Simulation summary

| crystal | space group | functional | result |
|---|---|---|---|
| CsBi(CO3)2 | C2/c | DFT (r2SCAN) | me* 3.10 m₀ |
| Mn2Pd3Ga | Cmmm | DFT (r2SCAN) | bare plasma frequency ωpl 3.72 eV; root mean square (RMS) electron velocity on the Fermi surface 4.64 ×10⁵ m/s; electrical resistivity times electron MFP 17.6 ×10⁻¹⁶ Ω m²; min. plasma freq. 2.43 eV; maximum Drude plasma frequency 4.93 eV; resistivity × MFP along the best axis 11.1 ×10⁻¹⁶ Ω m² |
| KNa2NpO4 | Fmmm | r2SCAN shifted to the HSE06 gap | refractive index na at 589 nm 1.79; index of refraction along b at a wavelength of 589 nm 1.91; real part of the refractive index for E ∥ c at 589 nm 1.93 |
| MgTeO3 | Pnma | DFT (r2SCAN) | atomic volume 12.1 Å3/atom |
| Sc8PSe4S3 | R-3m | DFT (r2SCAN) | volume-normalised absorption cross-section of a small spherical particle in water over 400–700 nm 30 μm²/μm³; volume-normalised absorption cross-section of a small spherical particle in water over 700–1350 nm 9.5 μm²/μm³ |
| AgCu2TeSe | P21/m | DFT (r2SCAN) | N(EF) with SOC 0.39 per eV per atom |
| La2Ag3Au2 | C2/m | DFT (r2SCAN) | bare intraband plasma frequency ħω_p 3.53 eV; minimum unscreened plasma energy over polarizations 2.71 eV; first (lowest) plasmon energy 9.79 eV; −ε′/ε″ (633 nm) 0.32; solar absorptance αs (opaque) 42 %; T_lum (film thickness 10 nm) 33 % |
| ZrVSn | P4/nmm | DFT (r2SCAN) | magnitude of e²qQ/h at the V site 1.19 MHz; maximum vanadium nuclear quadrupole resonance (NQR) frequency 0.255 MHz; Vzz at the Sn nucleus -1.84 ×10²¹ V/m²; asymmetry parameter of the electric field gradient at Sn 0.00 |